First-principles data

Q: What does DFT-PBE give for PbGeAs2 (space group R3m)?
A: The enthalpy of formation is 0.2 eV atom⁻¹.

Q: What does PBE+U give for Co2RbF6 (space group Imma)?
A: The enthalpy of formation is -2.5 eV atom⁻¹.

Q: What does PET-MAD-S 1.6+D3(BJ) (machine-learned potential) give for hexagonal GaN?
A: The enthalpy of formation is -0.7 eV atom⁻¹.
When GaN (P63mc) is measured, the formation enthalpy is -160 kJ/mol.

Q: What does DFT-PBEsol give for NiCo2FeB4 (space group Pm)?
A: The enthalpy of formation is -0.5 eV atom⁻¹.

Q: What does SevenNet-0 (machine-learned potential) give for NaTiO2 (space group R3m)?
A: The enthalpy of formation is -2.5 eV atom⁻¹.

Q: What does DFT-r2SCAN give for Al2ZnO4 spinel?
A: The enthalpy of formation is -2.9 eV atom⁻¹.
Experimentally, it has a formation enthalpy of -2067 kJ/mol, or -3.06 eV/atom (cubic).

Task: estimate the DFT-PBEsol result for Sr2HfSnO6 (space group I4/m) (remark: doubtful: it includes the strain energy of another functional's geometry).
Answer: enthalpy of formation -2.9 eV atom⁻¹

Task: estimate the PET-MAD-S 1.6 (machine-learned potential) result for InMgAg4La2 (space group P4/mmm).
Answer: enthalpy of formation -0.3 eV atom⁻¹

Q: What does SevenNet-0 (machine-learned potential) give for ThHf2O6 (space group P-31m)?
A: The enthalpy of formation is -3.6 eV atom⁻¹.

Task: estimate the PW91 result for V2Nb4C3 (space group P-3m1) (remark: doubtful: it includes the strain energy of another functional's geometry).
Answer: enthalpy of formation -0.5 eV atom⁻¹

Q: What does DFT-PBE give for Ru2PbCaO6 (space group Imm2)?
A: The enthalpy of formation is -1.4 eV atom⁻¹.

Task: estimate the SCAN result for Ni4CoSi10 (space group R-3m) (remark: doubtful: it includes the strain energy of another functional's geometry).
Answer: enthalpy of formation -0.4 eV atom⁻¹

Task: estimate the DFT-PBE result for Ni2SiO4 spinel (in the ferromagnetic phase).
Answer: enthalpy of formation -1.5 eV atom⁻¹
Experiment gives Ni2SiO4 (spinel, Fd-3m) a formation enthalpy of -328 kcal/mol (298 K).

Task: estimate the DFT-r2SCAN result for Zr2S3Se (space group P3m1) (remark: doubtful: it includes the strain energy of another functional's geometry).
Answer: enthalpy of formation -1.8 eV atom⁻¹

Task: estimate the MACE-MPA-0 (machine-learned potential) result for ordered Sn0.5Ge0.5O2 (space group I-4m2).
Answer: enthalpy of formation -1.7 eV atom⁻¹

Q: What does r²SCAN+D3(BJ) give for MoWS3Se (space group P3m1)?
A: The enthalpy of formation is -0.9 eV atom⁻¹.